Calculated properties

Co (P6_3/mmc), [0001]-oriented step edge on the (10-10) face, (6-1-50) vicinal slab, no reconstruction, step height 1 layer, terrace width 13.5 Å, short first interlayer spacing on the terrace, lowest-energy step-edge termination (PBEsol), minimum coordination number 7 at Co, mean for Co sites of coordination number 10 within 2.92 Å by PBEsol → outward relaxation perpendicular to the vicinal surface relative to the bulk-terminated position 0.01 Å, average change from bulk in the lengths of bonds to neighboring atoms -0.5 %, εd − EF (occupied states only) -2.13 eV, local magnetic moment 1.65 μB
IrSi (Pnma), (100) surface, MnP-type, lattice axes b < a < c, slab thickness 16.6 Å, relaxed 1×1, cut between layers separated by 0.76 Å, Si outermost on each side, Si lying 1.79 Å under the outermost atom by r2SCAN → out-of-plane displacement Δz from the bulk site (positive outward) 0.00 Å, in-plane displacement from the bulk position 0.00 Å, partial charge from Bader analysis 1.46 e, d_min(Si-Ir) 2.345 Å
Pt (Fm-3m), A-type step on the (111) surface, average over 9-fold coordinated Pt atoms (neighbors within 3.32 Å) on the stepped (223) surface with 11.2 Å wide terraces and unreconstructed single-layer steps by PBEsol → outward relaxation perpendicular to the vicinal surface relative to the bulk-terminated position 0.00 Å, average change from bulk in the lengths of bonds to neighboring atoms -0.6 %, εd − EF (occupied states only) -2.80 eV
Al3Ti (I4/mmm), (100) surface, D022 slab (15.3 Å, relaxed 1×1), fractured between planes spaced 1.91 Å, Ti/Al-terminated on both surfaces, the Ti atom 0.02 Å below the outermost atomic position by r2SCAN (remark: r2SCAN probably overstates the clean faces' magnetism) → out-of-plane displacement Δz from the bulk site (positive outward) 0.01 Å, in-plane displacement from the bulk position 0.00 Å, partial charge from Bader analysis 0.88 e, d_min(Ti-Al) 2.69 Å
TiO2 (P4_2/mnm), (101) surface, rutile-type structure, 17.4 Å slab, relaxed in the 1×1 cell, cut between atomic planes 0.97 Å apart, with O outermost on both sides, on one of the slab's two faces, for the O atom 2.47 Å below the outermost atom by r2SCAN (remark: may depend on the slab's thickness) → outward relaxation from the bulk position (lower of 2 distinct values) -0.03 Å, outward displacement from the bulk site, higher of its 2 distinct values -0.02 Å, Δr∥ from the bulk site, lowest of 2 distinct values 0.02 Å, displacement parallel to the surface from the bulk site, higher of its 2 distinct values 0.03 Å, partial charge from Bader analysis -1.16 e, d_min(O-Ti) 1.818 Å
NiSi (Pnma), (110) surface, MnP-type structure, axes b < a < c, 16.8 Å slab, relaxed in the 1×1 cell, a corrugated cut whose sides interlock by 0.40 Å, with Si outermost on both sides, for the Ni atom 0.41 Å below the outermost atom by r2SCAN → out-of-plane displacement Δz from the bulk site (positive outward) -0.23 Å, in-plane displacement from the bulk position 0.24 Å, partial charge from Bader analysis -0.55 e, d_min(Ni-Si) 2.185 Å
Ru (P63/mmc), (11-22) surface, 16.0 Å slab, relaxed in the 1×1 cell, cut between atomic planes 1.14 Å apart, for the Ru atom 0.99 Å below the outermost atom by r2SCAN → out-of-plane displacement Δz from the bulk site (positive outward) 0.01 Å, in-plane displacement from the bulk position 0.02 Å, partial charge from Bader analysis -0.03 e, d_min(Ru-Ru) 2.61 Å
Ni (Fm-3m), [010]-oriented step edge on the (100) face, average over 8-fold coordinated Ni atoms (neighbors within 2.94 Å) on the stepped (701) surface with 12.1 Å wide terraces and unreconstructed single-layer steps by PBEsol → outward relaxation perpendicular to the vicinal surface relative to the bulk-terminated position -0.06 Å, average change from bulk in the lengths of bonds to neighboring atoms -1.1 %, εd − EF (occupied states only) -1.71 eV, local magnetic moment 0.73 μB